{"compound": "amorphous In-Ga-Zn-O (In:Ga:Zn = 3:1:2)", "system": "In atom (with a share of the trapped electrons; neighbours O at 2.16, 2.23, 2.27, 2.28 and 2.36 Å; nearest metal In at 3.05 Å; 1.74 Å from the defect) at an O vacancy with one H 2.0 Å away (charge -1; as H on metal; the missing O was bonded to 3 In; the metals nearest to the vacant site are In at 1.7 Å, In at 1.7 Å, In at 2.2 Å, Ga at 3.6 Å and Ga at 3.6 Å)", "method": "DFT (r2SCAN)", "remark": "a learned potential made the glass; metals trap two of the electrons, and in HSE06 such forms are almost never as stable as charge +1", "gain of s electrons in the atom's sphere (relative to the same atom without the defect)": 0.08}
{"compound": "clean Ta(110) surface", "system": "surface Ta atom (bonded to 10 Ta, and to 2 C and O of the adsorbate; level with the adsorbate-free surface's top heavy atom) beside the adsorbed product of the step Mo(CO)6 → Mo(CO)5* + CO*, adsorbed at an areal density of 0.81/nm²", "method": "r²SCAN+rVV10", "remark": "the product may have lower forms", "shortest bond length Ta-Ta [Å]": 2.78, "longest bond length Ta-Ta [Å]": 3.72, "shortest bond length Ta-C (to the adsorbate) [Å]": 2.03, "longest bond length Ta-C (to the adsorbate) [Å]": 2.20, "bond length Ta-O (to the adsorbate) [Å]": 2.26}
{"compound": "diamond cubic Si", "space_group": "Fd-3m", "system": "Ge on Si's site next to interstitial Si, net spin 0 μB at charge +2 and 1 μB at charge +1", "method": "DFT (r2SCAN)", "remark": "one charge is never the lowest (negative U); such energies were too low in their lab check", "vertical photoionization energy (electron release from charge +1) [eV]": 0.69, "vertical emission energy if radiative (hole capture at charge +1) [eV]": 0.08}
{"compound": "a-In-Zn-O (cation ratio In:Zn = 1:2)", "system": "O atom (of a hydroxyl; neighbours Zn at 1.92 Å (which has 4 O), In at 2.14 Å (4 O); H at 0.984 Å; 0.98 Å from the defect) at interstitial H (charge -1; as a hydroxyl; nearest metals Zn at 2.4 Å, Zn at 2.4 Å, In at 2.6 Å, In at 2.7 Å and Zn at 2.7 Å)", "method": "HSE06 on r²SCAN geometries", "remark": "such values missed their lab check; a learned potential made the glass; it may ionize in a larger cell; metals trap two of the electrons, and in HSE06 such forms are almost never as stable as charge +1; includes a lasting rearrangement of the glass; the sign means little, as η is near 1", "quadrupole coupling C_Q of ¹⁷O [MHz]": -5.31, "field-gradient asymmetry η": 0.92}
{"compound": "SiO₂/4H-SiC (polar faces)", "system": "O atom (bonded to 2 Si at 1.65 to 1.69 Å with an angle of 144°; 1.1 Å from the defect's centre; 0.4 Å into the 4H-SiC from the interface at the Si face (0001) of 4H-SiC) at a C vacancy (charge 0; 1.3 Å into the 4H-SiC from the interface at the Si face (0001) of 4H-SiC) in a stack", "method": "PBEsol ΔSCF on HSE06 geometries", "remark": "atoms' shifts narrowly missed their lab check; one small model of the interface; atoms move off their sites; includes this model's interface dipole", "core-level O 1s binding-energy shift (relative to the mean line inside the amorphous SiO2 without the defect) [eV]": -0.84, "initial-state part of the O 1s shift (relative to the mean line inside the amorphous SiO2 without the defect) [eV]": 0.46, "final-state (screening) part of the O 1s shift (relative to the mean line inside the amorphous SiO2 without the defect) [eV]": -1.30}
{"compound": "dissociation of adsorbed Ta(CH₃O)₄ into adsorbed Ta(CH₃O)₃ and CH₃O on Al-terminated Al₃Ta(110) with 10.8 preadsorbed O atoms per nm²", "system": "A = 1.4 nm²", "method": "r²SCAN+rVV10//rev-vdW-DF2", "remark": "the same calculation in rev-vdW-DF2 missed its lab check on clean surfaces' barriers; the surface itself rearranges; the layer rearranges into a lower form than its reference; the layer has a lower arrangement that the search missed; the barrier may be too high, as the path starts above the reactants' lowest state; the saddle has no imaginary mode on a rigid slab; counts from the reactant's rearranged layer; the barrier may be too low, as DFT didn't follow the whole path", "activation barrier from the adsorbed reactant [eV]": 1.61}
{"compound": "vitreous Al₃O₃N", "system": "reaction Al-N + HCl → Al-Cl + H-N of one molecule with one Al-N bond, at one 1.97 Å bond picked as typical, with the attacked Al bonded to 3 O and 2 N, and the leaving N to 4 Al at angles of 88°, 98° and 124° to the bond, before the molecule comes", "method": "r²SCAN+rVV10", "remark": "a learned potential made the glass", "Bader charge of the attacked Al [e]": 2.47, "Bader charge of the leaving N [e]": -2.37}
{"compound": "BN", "space_group": "F-43m", "system": "interstitial B, net spin 0 μB at charge +1 and 1 μB at charge 0, in a metastable form at charge +1", "method": "r²SCAN + one-dimensional multiphonon theory with HSE06 coupling", "remark": "the carrier changes its orbital on the way; one vibration describes it poorly; from an extrapolated curve; such values missed their lab check badly, and real capture can be far faster", "direct multiphonon capture cross-section at 300 K (hole capture at charge 0) [cm²]": 4.2e-18}
{"compound": "Si–Sb bond breaking in the Sb-doped Si model cluster Si(OH)₃–SbH₂ by OH⁻ in water", "system": "3 additional explicit water molecules, 1 M etchant, associative mechanism", "method": "LC-ωPBE-D3(BJ)/SMD//B3LYP-D4", "remark": "this method missed its lab check; the change with temperature is unreliable", "log10 of the Eyring rate per bond in s⁻¹ (80 °C, 1 mol/L of etchant)": 4.6}
{"compound": "2H-MoTe2", "space_group": "P63/mmc", "system": "Ag on Mo's site", "method": "r²SCAN+rVV10 with HSE06 band edges", "zero phonon line (hole capture at charge -1) [eV]": 0.72, "relaxation energy (hole capture at charge -1) [eV]": 0.08, "emission width at 300 K (hole capture at charge -1) [eV]": 0.15}
{"compound": "amorphous In-Zn oxide (In:Zn = 1:3)", "system": "Zn atom (bonded to 4 O; 1.95 Å from the defect) at an O vacancy (charge +2; the missing O was bonded to 4 Zn; nearest metals Zn at 1.9 Å, Zn at 2.1 Å, Zn at 2.4 Å, Zn at 2.9 Å and Zn at 2.9 Å)", "method": "HSE06 on r²SCAN geometries", "remark": "such values missed their lab check; a learned potential made the glass; the sign means little, as η is near 1", "quadrupole coupling C_Q of ⁶⁷Zn [MHz]": -21.3}
{"compound": "beta-Si₃N₄", "system": "Si_N-Hᵢ associate, N site surrounded by 3 Si atoms averaging 1.74 Å away, m_tot(q = -1) = 1 μB, m_tot(q = -2) = 0 μB, q = -2 not in its ground-state configuration", "method": "HISS", "remark": "one charge is never the lowest (negative U); the pair isn't bound at some charges", "mass-weighted displacement ΔQ between the charge states (-1/-2) [amu^½ Å]": 2.49, "largest displacement of an atom between the charge states (-1/-2) [Å]": 0.41}